Calculated properties

formula & space group & case & method & remark & surface energy γ [J m⁻²] \\
\hline
geikielite (MgTiO3) & R-3 & (11-20) surface, 10.1 Å film & MACE-MPA-0 (machine-learned potential) & - & 1.20 \\
LaYO3 & P3m1 & (11-20) surface, 7.6 Å film & BLYP & doubtful: it includes the strain energy of another functional's geometry & 0.90 \\
orthorhombic TiPdAlAs & Pmn2$_1$ & (100) surface plane, slab thickness = 5.4 Å & GGA-PBE & - & 1.17 \\
tetragonal Fe$_2$Si & I4/mmm & (001) surface plane, slab thickness = 8.8 Å & LDA & doubtful: it includes the strain energy of another functional's geometry & 3.72 \\
BiP & R3m & (11-20) surface, 8.1 Å film & PBE+D3(BJ) & doubtful: it includes the strain energy of another functional's geometry & 0.74 \\
monoclinic Li$_2$ZrO$_3$ & - & (010) surface plane, slab thickness = 9.1 Å & MACE-MPA-0 (machine-learned potential) & - & 2.07 \\
WC-type MoN & P$\bar{6}$m2 & (11$\bar{2}$0) surface plane, slab thickness = 4.3 Å & GGA-PBE & - & 1.96 \\
monoclinic CoNiAl$_2$ & P2$_1$ & (001) surface plane, slab thickness = 13.7 Å & GGA-PBEsol & - & 2.73 \\
Sr3P4 & Fdd2 & (010) surface, 8.6 Å film & r²SCAN & - & 0.60 \\
tetragonal Ag$_2$HgSiTe$_4$ & I$\bar{4}$2m & (100) surface plane, slab thickness = 6.3 Å & rev-vdW-DF2 & doubtful: it includes the strain energy of another functional's geometry & 0.43 \\
cubic Nb$_3$W & Fm$\bar{3}$m & (110) surface plane, slab thickness = 9.2 Å & PW91 & doubtful: it includes the strain energy of another functional's geometry & 2.30 \\
orthorhombic ordered Sn$_{0.5}$Ge$_{0.5}$O$_2$ & Cmmm & (010) surface plane, slab thickness = 13.1 Å & rigid-ion Morse (force field) & - & 1.89 \\
monoclinic AlPb & C2/m & (100) surface plane, slab thickness = 15.8 Å & GGA-PBE & doubtful: it includes the strain energy of another functional's geometry & 0.38 \\
beta-AuSe & - & (010) surface plane, slab thickness = 3.7 Å & GGA-PBE & doubtful: it includes the strain energy of another functional's geometry & 0.74 \\
MnNi2Ge2 & Cmcm & (001) surface, 9.6 Å film & PET-MAD-S 1.6 (machine-learned potential) & doubtful & 0.81 \\
MgCuO₂(001) surface & I4₁/amd & t_film = 9.1 Å & MACE-MPA-0 (machine-learned potential) & - & 0.27 \\
AgCoO2 & R-3m & (11-20) surface, 8.5 Å film & LDA & doubtful: it includes the strain energy of another functional's geometry & 1.80 \\
TaW2Si6 & C2/m & (100) surface, 15.8 Å film & r²SCAN+SOC & doubtful: it includes the strain energy of another functional's geometry & 2.42 \\
tetragonal MnNiO$_2$ & P4/mmm & (110) surface plane, slab thickness = 4.4 Å & GGA-PBE & not the ground state; doubtful & 0.48 \\
monoclinic AuCu$_3$Sn$_4$ & C2/m & (010) surface plane, slab thickness = 10.5 Å & RPBE & doubtful: it includes the strain energy of another functional's geometry & 0.74 \\
Hf4CN3 & C2/m & (010) surface, 6.5 Å film & GGA-PBE & - & 2.99 \\
monoclinic ZnSnO$_3$ & C2/m & (001) surface plane, slab thickness = 15.3 Å & GGA-PBE & - & 0.78 \\
tetragonal ThCl$_4$ & I4$_1$/amd & (110) surface plane, slab thickness = 9.0 Å & MACE-MPA-0 (machine-learned potential) & - & 0.17 \\
CuAu-type NaBi & - & (101) surface plane, slab thickness = 16.9 Å & SevenNet-l3i5 (machine-learned potential) & - & 0.21 \\